| Crystal | Symmetry | System | Functional | Remark | Result | measured |
|---|---|---|---|---|---|---|
| orthorhombic Cu-Ag-Sn compound Cu3Ag2Sn | Amm2, #38 | - | WC | - | electronic density of states near the Fermi level (within about 0.2 eV) 0.295 states/eV per atom | - |
| monoclinic lead zinc tin telluride Pb2ZnSnTe4 | P2/m, #10 | on the lattice of Pb2CdSnTe4 | r2SCAN meta-GGA | - | electronic density of states near the Fermi level (within about 0.2 eV) 0.118 states/eV per atom | - |
| cubic manganese nitride Mn4N | Pm-3m, #221 | +1.5% biaxial strain in the (110) plane | DFT (PBEsol) | doubtful: the run may have ended in a false, metastable or unconverged electronic or spin state | electronic density of states near the Fermi level (within about 0.2 eV) 0.989 states/eV per atom; spin polarization near the Fermi level 57.83 %; maximum local spin moment 3.139 μB; MCA energy (positive for easy-axis anisotropy) 0.021 meV per atom; K_MCA (> 0 for an easy axis) 0.327 MJ/m³; orbital part of the moment on the most strongly magnetic element 0.024 μB | Mn4N (Pm-3m): magnetic anisotropy constant 0.16 MJ/m³ (uniaxial Ku, epitaxial (100) film on MgO(001), c/a 0.99, pulsed laser deposition film); unstrained Mn4N (ε, Pm-3m): ordered moment 3.53 μB (for Mn, 300 K, corner site Mn I (0,0,0), neutron diffraction) |
| tetragonal Sr-Au-Ga compound SrAu2Ga2 | P4/nmm, #129 | - | HSE06 hybrid DFT | - | electronic density of states near the Fermi level (within about 0.2 eV) 0.374 states/eV per atom | - |
| tetragonal NaGeO | I4/mmm, #139 | - | HSE06 hybrid DFT | - | electronic density of states near the Fermi level (within about 0.2 eV) 0.211 states/eV per atom | - |
| cubic ytterbium indium carbide Yb3InC | Pm-3m, #221 | - | WC | - | electronic density of states near the Fermi level (within about 0.2 eV) 2.815 states/eV per atom | - |
| orthorhombic indium selenide In2Se | Fmm2, #42 | on the lattice of In2Te | DFT (PBEsol) | - | electronic density of states near the Fermi level (within about 0.2 eV) 0.255 states/eV per atom; average Fermi velocity 6.246 10⁵ m/s | - |
| tetragonal Ti-Rh compound Ti2Rh | I4/mmm, #139 | +3% uniaxial strain along [001], other dimensions held | MS-PBEl | - | electronic density of states near the Fermi level (within about 0.2 eV) 0.456 states/eV per atom; average Fermi velocity 4.156 10⁵ m/s; E_strain 8.702 meV per atom; stress along the uniaxial loading direction (positive for tension) 6.293 GPa | - |
| cubic Pt-Cu compound Pt2Cu | Fd-3m, #227 | - | DFT (PBEsol) | - | electronic density of states near the Fermi level (within about 0.2 eV) 0.448 states/eV per atom | - |
| tetragonal Ti-Pd-Hg compound TiPdHg2 | P4/mmm, #123 | - | MS-PBEl | not the ground state | electronic density of states near the Fermi level (within about 0.2 eV) 0.762 states/eV per atom; spin polarization near the Fermi level 30.61 %; maximum local spin moment 1.297 μB | - |
| tetragonal hafnium titanium molybdenum silicide HfTi4MoSi4 | P4/m, #83 | +2.4% uniaxial strain along [110] | DFT (PBEsol) | - | electronic density of states near the Fermi level (within about 0.2 eV) 0.459 states/eV per atom; E_strain 6.990 meV per atom; stress along the uniaxial loading direction (positive for tension) 6.212 GPa | - |
| tetragonal Ti-Mo compound Ti3Mo5 | P4/mmm, #123 | -1.2% biaxial strain in the (110) plane | r2SCAN meta-GGA | - | electronic density of states near the Fermi level (within about 0.2 eV) 1.034 states/eV per atom; E_strain 3.268 meV per atom; mean biaxial stress (tension positive) -2.847 GPa | - |
| orthorhombic Zr-Zn-Al compound Zr2ZnAl | Pmmm, #47 | - | DFT (PBEsol) | - | electronic density of states near the Fermi level (within about 0.2 eV) 0.701 states/eV per atom; average Fermi velocity 3.570 10⁵ m/s; Voigt–Reuss–Hill shear modulus 44.60 GPa; modulus of elasticity (Hill average) 117.9 GPa; ν (Hill average) 0.322; vL (polycrystal) 5.211 km/s | - |
| orthorhombic strontium palladium silicide SrPdSi2 | Cmcm, #63 | - | DFT-LDA | - | electronic density of states near the Fermi level (within about 0.2 eV) 0.444 states/eV per atom | - |
| tetragonal Mg-Rh-Zn compound Mg5RhZn | P4/mmm, #123 | - | AM05 | - | electronic density of states near the Fermi level (within about 0.2 eV) 0.422 states/eV per atom; Voigt–Reuss–Hill shear modulus 28.39 GPa; modulus of elasticity (Hill average) 73.07 GPa; elastic constant C11 107.4 GPa; elastic constant C12 19.45 GPa; elastic constant C13 46.95 GPa | - |
| ZnSn2Se3 | Immm | - | DFT-LDA | - | electronic density of states near the Fermi level (within about 0.2 eV) 0.110 states/eV per atom | - |
| rhombohedral ytterbium bismuth oxide YbBiO2 | R-3m, #166 | - | HSE06 hybrid DFT | - | electronic density of states near the Fermi level (within about 0.2 eV) 0.200 states/eV per atom; average Fermi velocity 7.346 10⁵ m/s | - |
| ScAgSi | P-62m | - | r2SCAN meta-GGA | - | electronic density of states near the Fermi level (within about 0.2 eV) 0.173 states/eV per atom | - |
| hexagonal Eu2Zn2SiGe | P-6m2, #187 | - | mBEEF | doubtful: the average over energy may be far from the value at the Fermi level itself, and can even change the other way | electronic density of states near the Fermi level (within about 0.2 eV) 1.085 states/eV per atom | - |
| orthorhombic tungsten aluminum oxide WAlO4 | Cmmm, #65 | +1.5% biaxial strain in the (001) plane | WC | - | electronic density of states near the Fermi level (within about 0.2 eV) 0.220 states/eV per atom | - |
| tetragonal uranium copper arsenide UCuAs2 | P4/nmm, #129 | +1% biaxial strain in the (001) plane | DFT (PBEsol) | - | electronic density of states near the Fermi level (within about 0.2 eV) 1.668 states/eV per atom; spin polarization near the Fermi level 80.82 %; E_strain 1.621 meV per atom; mean biaxial stress (tension positive) 1.592 GPa | - |
| orthorhombic barium palladium germanide BaPd3Ge | Imma, #74 | - | DFT (PBEsol) | - | electronic density of states near the Fermi level (within about 0.2 eV) 0.442 states/eV per atom; Voigt–Reuss–Hill shear modulus 29.24 GPa; modulus of elasticity (Hill average) 78.97 GPa; ν (Hill average) 0.350; vL (polycrystal) 3.911 km/s; transverse sound velocity vt of the polycrystalline aggregate 1.877 km/s | - |
| tetragonal Ba-Cd-In compound Ba2CdIn7 | P-4m2, #115 | - | DFT (PBEsol) | doubtful | electronic density of states near the Fermi level (within about 0.2 eV) 0.338 states/eV per atom | - |
| tetragonal Zr-Au compound ZrAu8 | I4/mmm, #139 | - | TM | - | electronic density of states near the Fermi level (within about 0.2 eV) 0.544 states/eV per atom | - |